At the TASK level, a neutral Sb vacancy (site 4 of 5) in Al7As2Sb5 (P1) (42-atom host supercell) (remark: doubtful: the moment doesn't fit the electron count, so bands are partly filled on this k-mesh) shows a net μ_spin per cell of 0.778 Bohr magnetons and a maximum local spin moment of 0.065 Bohr magnetons.
According to TASK, substitutional Fe on the Si site in Si2CN4 (Pc) (substituted fraction x = 1/8) has a net μ_spin per cell of 4 Bohr magnetons and a maximum local spin moment of 3.910 Bohr magnetons.
At the DFT (LDA) level, a neutral Sb vacancy in CsKCd2Sb2 (P-3m1) (24-atom host supercell) (remark: doubtful) shows a net μ_spin per cell of 0.330 Bohr magnetons and a maximum local spin moment of 0.017 Bohr magnetons.
According to DFT-PBEsol, substitutional Sr on the K site (site 2 of 2) in K2PbHgCl6 (R3) (substituted fraction x = 1/6) has a net μ_spin per cell of 0.989 Bohr magnetons and a maximum local spin moment of 0.367 Bohr magnetons.
According to DFT-PBEsol, substitutional As on the S site (site 3 of 3) in MgLa3AlS7 (P6_3) (substituted fraction x = 1/14) (remark: doubtful) has a net μ_spin per cell of 0.500 Bohr magnetons and a maximum local spin moment of 0.166 Bohr magnetons.
At the DFT-r2SCAN level, substitutional Nb on the Sr site in SrAl4O7 (strontium dialuminate) (C2/c) (substituted fraction x = 1/4) shows a net μ_spin per cell of 3 Bohr magnetons and a maximum local spin moment of 1.773 Bohr magnetons.
At the DFT-r2SCAN level, neutral interstitial Bi in Ba3Rh2BiO9 (P-3m1) (30-atom host supercell) shows a net μ_spin per cell of 2.992 Bohr magnetons and a maximum local spin moment of 0.812 Bohr magnetons.
At the DFT-PBEsol level, a neutral H vacancy in LiCa2TcH6 (Fm-3m) (40-atom host supercell) shows a net μ_spin per cell of 1 Bohr magnetons and a maximum local spin moment of 0.096 Bohr magnetons.
According to TASK, substitutional Te on the Cl site in Cs2TlTiCl6 (R-3) (substituted fraction x = 1/18) has a net μ_spin per cell of 2 Bohr magnetons and a maximum local spin moment of 0.973 Bohr magnetons.
At the DFT-HSE06 level, substitutional Pb on the Ir site (site 4 of 4) in monoclinic barium iridate (C2/m) (substituted fraction x = 1/6) shows a net μ_spin per cell of 3 Bohr magnetons and a maximum local spin moment of 0.769 Bohr magnetons.
At the TM level, substitutional Sn on the Bi site in GdBi2O4Cl (P4/mmm) (25% Sn-doped, under -3% (001) epitaxial strain) (remark: doubtful: the cell isn't fully relaxed) shows a net μ_spin per cell of 13.32 Bohr magnetons and a maximum local spin moment of 6.736 Bohr magnetons.
At the r²SCAN+rVV10 level, substitutional Mg on the In site (5-fold site) in Cd3In2O6 (R3m) (substituted fraction x = 1/6) (remark: doubtful: the moment doesn't fit the electron count, so bands are partly filled on this k-mesh) shows a net μ_spin per cell of 0.502 Bohr magnetons and a maximum local spin moment of 0.132 Bohr magnetons.
According to EV93, substitutional Mn on the Os site in α-osmium tetraphosphide (substituted fraction x = 1/6) has a net μ_spin per cell of 1 Bohr magnetons and a maximum local spin moment of 1.115 Bohr magnetons.
At the DFT-r2SCAN level, substitutional P on the O site (2-fold site) in SrV3O7 (Pmmn) (substituted fraction x = 1/28) shows a net μ_spin per cell of 11 Bohr magnetons and a maximum local spin moment of 0.780 Bohr magnetons.
According to SCAN+rVV10, Hf substituting for Y in La2Y2Lu2O9 (P-3m1) (1 in 6) has a net μ_spin per cell of 1 Bohr magnetons and a maximum local spin moment of 0.130 Bohr magnetons.
According to DFT (LDA), substitutional Au on the Cd site (site 1 of 2) in BeCd3Te4 (I-42m) (substituted fraction x = 1/15) (remark: doubtful) has a net μ_spin per cell of 0.002 Bohr magnetons and a maximum local spin moment of 0.000 Bohr magnetons.
According to DFT-PBEsol, Hf substituting for V in tetragonal zircon BiVO4 (I41/amd) (25% Hf) (remark: doubtful) has a net μ_spin per cell of 0.221 Bohr magnetons and a maximum local spin moment of 0.026 Bohr magnetons.
According to mTASK, Te substituting for Ga in wurtzite GaAs (P63mc) (1 in 18) has a net μ_spin per cell of 1 Bohr magnetons and a maximum local spin moment of 0.270 Bohr magnetons.
At the DFT-r2SCAN level, substitutional As on the S site in a sheet of MnS2 (manganese disulfide) (substituted fraction x = 1/24) (remark: doubtful: the moment doesn't fit the electron count, so bands are partly filled on this k-mesh) shows a net μ_spin per cell of 35.17 Bohr magnetons and a maximum local spin moment of 3.179 Bohr magnetons.
At the DFT-PBEsol level, a neutral F vacancy (5-fold site) in Rb3NaBe2F8 (P-3m1) (28-atom host supercell) shows a net μ_spin per cell of 1 Bohr magnetons and a maximum local spin moment of 0.044 Bohr magnetons.
According to DFT-r2SCAN, neutral interstitial La in Fr2LaAgBr6 (Fm-3m) (40-atom host supercell) has a net μ_spin per cell of 1 Bohr magnetons and a maximum local spin moment of 0.331 Bohr magnetons.
According to DFT-PBEsol, a neutral La vacancy in La6UO12 (R-3) (38-atom host supercell) has a net μ_spin per cell of 3 Bohr magnetons and a maximum local spin moment of 0.456 Bohr magnetons.
At the DD-RSH-CAM level, a neutral Ca vacancy in Ca2CrTaO6 (C2/m) (40-atom host supercell) (remark: not the ground state) shows a net μ_spin per cell of 10 Bohr magnetons and a maximum local spin moment of 2.607 Bohr magnetons.
According to DFT (LDA), substitutional Ti on the Sb site in BiSbSe2Te (R3m) (doped with 25% titanium) (remark: doubtful: the moment doesn't fit the electron count, so bands are partly filled on this k-mesh) has a net μ_spin per cell of 0.857 Bohr magnetons and a maximum local spin moment of 0.459 Bohr magnetons.
At the DFT-r2SCAN level, a neutral Sb vacancy in K2NaSbO4 (I-4) (32-atom host supercell) shows a net μ_spin per cell of 5 Bohr magnetons and a maximum local spin moment of 1.198 Bohr magnetons.
At the r²SCAN+D4 level, a neutral Ga antisite on the As site (site 2 of 4) in GaAl2As2Sb (P1) (48-atom host supercell) (remark: doubtful: the moment doesn't fit the electron count, so bands are partly filled on this k-mesh) shows a net μ_spin per cell of 0.522 Bohr magnetons and a maximum local spin moment of 0.079 Bohr magnetons.
At the DFT-r2SCAN level, Sn substituting for Al (site 1 of 5) in Ga3Al5N7P (P3m1) (1 in 15) (remark: doubtful: the moment doesn't fit the electron count, so bands are partly filled on this k-mesh) shows a net μ_spin per cell of 0.537 Bohr magnetons and a maximum local spin moment of 0.089 Bohr magnetons.
According to DFT-PBEsol, substitutional Cd on the Al site in Y3AlO6 (Cmc2_1) (substituted fraction x = 1/4) has a net μ_spin per cell of 1 Bohr magnetons and a maximum local spin moment of 0.195 Bohr magnetons.
According to TASK, a neutral Sr vacancy in RaSrBr4 (R-3m) (24-atom host supercell) has a net μ_spin per cell of 2 Bohr magnetons and a maximum local spin moment of 0.164 Bohr magnetons.
According to DFT-PBEsol, substitutional O on the F site in LiNbF6 (lithium hexafluoroniobate) (R-3) (doped with 16.7% oxygen) has a net μ_spin per cell of 1 Bohr magnetons and a maximum local spin moment of 0.718 Bohr magnetons.
According to DFT-PBEsol, a neutral As vacancy (site 1 of 2) in Al3P2As (Pm) (48-atom host supercell) has a net μ_spin per cell of 0.999 Bohr magnetons and a maximum local spin moment of 0.064 Bohr magnetons.
At the DFT-r2SCAN level, a neutral Al vacancy (site 2 of 2) in Zn3Al2Te6 (R3) (33-atom cell) shows a net μ_spin per cell of 1.06 Bohr magnetons and a maximum local spin moment of 0.087 Bohr magnetons.